With HSE06 hybrid DFT, we obtain for trivalent Si (one dangling bond, neighbors Ge, O and Si) near the interface between SiO$_{2}$ and (001)-oriented Si$_{0.5}$Ge$_{0.5}$ epitaxially strained to Si (0.7 Å into the Si0.5Ge0.5 from interface 2, total charge 0, reaction: Si• + HF → Si-F + H) (remark: one path at one site in one model; the released atom ends up bonded, not free; an end point may not be fully relaxed; more than one step, with one saddle converged; not checked against measurements) an energy of the transition state with respect to the neutral dangling bond plus free HF of 0.73 eV.